compound & space group & functional & result \\
\hline
C$_{10}$H$_8$Br$_4$Cu$_2$S$_8$ & P2$_1$/c & HSE06 hybrid DFT & calculated least direct gap 0.29 eV; calculated band gap with spin-orbit coupling 0.28 eV; calculated least direct gap with spin-orbit coupling 0.28 eV \\
NH$_4$MnPO$_4$·H$_2$O & Pnma & HSE06 hybrid DFT & calculated least direct gap 4.99 eV \\